Calculated properties

Crystal	Symmetry	Case	Method	Remark	Result
PtS5Ta	Cmcm	holes in the valence band	r2SCAN with spin–orbit coupling	The undoped crystal's own electrons and holes change the coefficient by 10 μV/K or more up to 10²⁰ per cm³ at 300 K, up to 10²¹ at 600 K and up to 10²¹ at 900 K, and the second set's often at heavier doping and lower temperature too. Those values hang on the overlap, and on giving electrons and holes the same relaxation time. r2SCAN can close a real gap. HSE06 gives these bands no gap	highest power factor normalised by the relaxation time at 300 K 0.73 ×10¹⁰ W/(m K² s)
Al4AuCu3La2	P-4m2	-	r²SCAN	-	electric field gradient Vzz at Au -12.2 ×10²¹ V/m²; Au-site field-gradient asymmetry parameter 0.00
GaHfV	Imma	-	r²SCAN	-	mean local plus induced spin moment per V atom 1.36 Bohr magnetons
Co3IrNi3	P6_3/m	193Ir Mössbauer parameters	r²SCAN	-	Ir quadrupole splitting -0.56 mm/s; electric field gradient Vzz at Ir -3.61 ×10²¹ V/m²; Ir-site field-gradient asymmetry parameter 0.00
Rb2CdCrCl6	I4/mmm	-	r2SCAN+U+rVV10	-	T_Curie 48 K; mean-field ordering temperature 62 K; magnon bandwidth W 17 meV; spin-wave stiffness 62 meV Å²; exchange constant A 0.38 pJ/m
AgFeSc2	P4/mmm	-	r²SCAN	-	Ranganathan–Ostoja-Starzewski anisotropy index 0.18
BrCl8K2	P-1	-	r2SCAN+rVV10 shifted to the HSE06 gap	-	RI at 589 nm 1.53
dimanganese nitride (Mn2N)	Cmcm	-	r²SCAN	-	formation energy per atom -0.43 eV atom⁻¹
wolframite-type GaTaO4	P2/c	V on Ta's site, in the growth that favours it most	r2SCAN with HSE06 band edges	further charges may be stable	formation energy (charge +4, Fermi level at VBM) -2.22 eV; formation energy (charge +3, Fermi level at VBM) -1.76 eV; formation energy (charge +2, Fermi level at VBM) -1.09 eV; formation energy (charge +1, Fermi level at VBM) -0.36 eV; formation energy (charge 0, Fermi level at VBM) 0.58 eV
Co2Fe2Li3O8	P-1	-	r2SCAN+U	-	m*h (21° off [01−1]) 1.8 m₀; m*h (9° off [10−1]) 4.0 m₀
Co2YZr	Amm2	-	r2SCAN with spin–orbit coupling	-	μ_orb of Y (spins ∥ [0 1 −0.19]) 0.000 Bohr magnetons; μ_orb of Zr (spins ∥ [0 1 −0.19]) 0.000 Bohr magnetons; μ_orb of Y (spins ∥ [0 1 0.60]) -0.005 Bohr magnetons; μ_orb of Zr (spins ∥ [0 1 0.60]) -0.003 Bohr magnetons
InSe3Te	P2_1/m	electrons in the conduction band	HSE06 with spin–orbit coupling	-	highest power factor normalised by the relaxation time at 300 K 0.28 ×10¹⁰ W/(m K² s); highest power factor normalised by the relaxation time at 600 K 0.28 ×10¹⁰ W/(m K² s)
Y8CuGa2	C2/m	-	r²SCAN	-	electric field gradient Vzz at Cu 0.69 ×10²¹ V/m²; Cu-site field-gradient asymmetry parameter 0.57; size of the Cu NMR quadrupolar coupling CQ 3.68 MHz; frequency of the uppermost Cu NQR line 1.94 MHz; electric field gradient Vzz at Ga 3.00 ×10²¹ V/m²; Ga-site field-gradient asymmetry parameter 0.51
Fe4SeTe3	Cmm2	-	HSE06	-	computed smallest valence-to-conduction band separation at the same k-point 1.37 eV; computed band gap with SOC 1.35 eV
cubic Ge(100) grown on tetragonal Si3Ge(110) [diamond structure (100)], fit 2	-	-	r2SCAN+rVV10 with dielectric-dependent hybrid r2SCAN band edges	not checked against measurements	VBO (Ge − Si3Ge) 0.53 eV; CBO (Ge − Si3Ge) 0.34 eV
MnFe6B2	Immm	-	r2SCAN with spin–orbit coupling	-	MAE 0.039 meV per magnetic atom
quadruple perovskite DyCu3Fe4O12	Im-3	at 300 K	r2SCAN+U	-	four-phonon share of heat-carrying phonon scattering in per cent 12; percentage contribution of tunneling to thermal conductivity 19
Co3FeO8	Cc	-	r2SCAN+U	-	root mean square displacement (RMSD) of Co along the crystallographic a axis at 298 K 0.054 Å; square root of the b-axis mean-square displacement of Co at 298 K 0.054 Å; square root of the c-axis mean-square displacement (MSD) of Co at 298 K 0.065 Å; root mean square displacement (RMSD) of Fe along the crystallographic a axis at 298 K 0.065 Å; square root of the b-axis mean-square displacement of Fe at 298 K 0.065 Å; square root of the c-axis mean-square displacement (MSD) of Fe at 298 K 0.062 Å
AgGaSe4Zn2	Pm	-	GW (G0W0@HSE06)	-	computed electronic band gap 1.13 eV
YMn4Al8	I4/mmm	-	r2SCAN with spin–orbit coupling	-	magnetic anisotropy constant K -0.13 MJ/m³; MAE -0.039 meV per magnetic atom
SrAuAs2	Cmcm	-	r²SCAN	-	size of the Au NMR quadrupolar coupling CQ 155 MHz; frequency of the uppermost Au NQR line 88.3 MHz
AuHfPt	P4/nmm	197Au Mössbauer parameters	r²SCAN	-	Au quadrupole splitting -1.86 mm/s; electric field gradient Vzz at Au -17.6 ×10²¹ V/m²; Au-site field-gradient asymmetry parameter 0.00
NaCo2F6	C2/m	-	r2SCAN+U shifted to the HSE06 gap	-	α_direct at λ = 589 nm 0.044 per μm; ideal solar cell efficiency η (thickness L = 0.5 μm, direct absorption) 1.8 %
amorphous Ga0.4O0.6	-	Cu substitutional on Ga (Cu_Ga), mean over sites, Fermi level at the valence band's top, against fcc Cu and α-Ga	r²SCAN	the same calculation in HSE06 failed its lab check; a learned potential made the glass	defect formation energy (q = 0) 4.19 eV; defect formation energy (q = -1) 5.38 eV; defect formation energy (q = -2) 8.44 eV
B6Fe2Y	Immm	-	r2SCAN with spin–orbit coupling	-	magnetic anisotropy constant K 0.13 MJ/m³; MAE 0.033 meV per magnetic atom
Au2OSc4	I4/mmm	197Au Mössbauer parameters	r²SCAN	-	Au quadrupole splitting 2.92 mm/s; electric field gradient Vzz at Au 27.5 ×10²¹ V/m²; Au-site field-gradient asymmetry parameter 0.00
Ni2O7Sc2	Fd-3m	Zr substitutional on Sc (Zr_Sc), in equilibrium with the phases into which the crystal would decompose	r2SCAN with HSE06 band edges	further charges may be stable	defect formation energy at mid-gap -0.30 eV
Fe2Si3Y	Cmcm	-	r2SCAN with spin–orbit coupling	-	m_orb(Fe) for M ∥ a 0.039 Bohr magnetons; m_orb(Fe) for M ∥ b 0.037 Bohr magnetons
VFe2Pt	P4/mmm	-	r²SCAN	-	electric field gradient Vzz at Pt -6.91 ×10²¹ V/m²; Pt-site field-gradient asymmetry parameter 0.00
zirconium nitride bromide (ZrNBr)	R-3m	vanadium substitutional on Zr, in the growth that favours it most	r2SCAN+rVV10 with HSE06 band edges	-	formation energy (charge +1, Fermi level at VBM) -0.08 eV
Au2LaMg2Sn2	R-3m	-	r²SCAN	-	electric field gradient Vzz at Au 3.85 ×10²¹ V/m²; Au-site field-gradient asymmetry parameter 0.00; size of the Au NMR quadrupolar coupling CQ 50.9 MHz; frequency of the uppermost Au NQR line 25.5 MHz
AlCoMnO4	P4_122	-	r²SCAN	-	T_Curie 139 K; mean-field ordering temperature 213 K; paramagnetic Curie–Weiss temperature -296 K; magnon bandwidth W 41 meV; spin-wave stiffness 335 meV Å²; exchange constant A 1.9 pJ/m